Calculated properties

DFT-r2SCAN predicts that Ir diffusion along the coincidence interface of Rh(111) with Ti-terminated TiN(111) (matched at 16:13 surface cells, rotated by 13.9°, TiN strained by -0.4% and -0.4%) (remark: this method missed its lab check; an idealized interface; metastable, as the host can rebuild around the defect) has a segregation energy from the energetically most favorable site in bulk rhodium (negative if exothermic) of -0.07 eV.
DFT-PBEsol gives Mg segregated at the fcc Rh Σ5 (310)[001] symmetric tilt GB (solute coverage of 1.09 nm⁻²) (remark: the same calculation in r2SCAN missed its lab check) a most negative segregation energy among the sites, from the most stable site in bulk Rh (negative = attractive) of -0.58 eV.
RPBE gives Sc diffusion along the coincidence-site-lattice interface between Rh(111) and O-terminated α-quartz SiO2(0001) (13:4 coincidence cell, rotation angle 13.9°, SiO2 strained by -1.5% and -1.5%) (remark: the same calculation in r2SCAN missed its lab check; an idealized interface; metastable, as the host can rebuild around the defect) a segregation energy from the energetically most favorable site in bulk rhodium (negative if exothermic) of -2.67 eV.
DFT-r2SCAN gives Cl interface diffusion at the Rh(111) ∥ TaN(0001) CSL interface (WC-type TaN, N termination) (16:13 coincidence cell, rotation angle 13.9°, TaN strained by 1.5% and 1.5%) (remark: this method missed its lab check; an idealized interface) a segregation energy from the energetically most favorable site in bulk rhodium (negative if exothermic) of -1.73 eV.